| formula | symmetry | case | theory | remark | result |
|---|---|---|---|---|---|
| beta-Si3N4 | - | magnesium substitutional on silicon paired with an oxygen substitutional on nitrogen, charge state -1, at the N site with 3 Si neighbors at 1.73 Å | DFT (r2SCAN) | such values missed their lab check | initial-state N 1s binding-energy shift from the perfect crystal (mean over 2 atoms 3.1 Å from the defect's centre) -0.21 eV; initial-state Si 2p binding-energy shift from the perfect crystal (mean over 2 atoms 3.1 Å from the defect's centre) -1.04 eV; initial-state N 1s binding-energy shift from the perfect crystal (mean over 2 atoms 3.4 Å from the defect's centre) -0.17 eV; initial-state Si 2p binding-energy shift from the perfect crystal (one atom 3.5 Å from the defect's centre) -0.98 eV; initial-state N 1s binding-energy shift from the perfect crystal (one atom 3.6 Å from the defect's centre) -0.28 eV; initial-state Si 2p binding-energy shift from the perfect crystal (mean over 2 atoms 3.7 Å from the defect's centre) -1.00 eV |
| hexagonal GaN | - | antimony substitutional on gallium, charge state +2 | DFT (r2SCAN) | such values missed their lab check | initial-state N 1s binding-energy shift from the perfect crystal (mean over 4 atoms 2.0 Å from the defect's centre) 1.77 eV; initial-state N 1s binding-energy shift from the perfect crystal (one atom 3.2 Å from the defect's centre) 0.91 eV |
| wurtzite AlN | P63mc | As on Al's site, charge 0 | DFT (r2SCAN) | such values missed their lab check | initial-state N 1s binding-energy shift from the perfect crystal (mean over 3 atoms 1.9 Å from the defect's centre) 0.99 eV; initial-state N 1s binding-energy shift from the perfect crystal (one atom 2.7 Å from the defect's centre) -1.28 eV; initial-state N 1s binding-energy shift from the perfect crystal (mean over 3 atoms 4.9 Å from the defect's centre) -0.58 eV |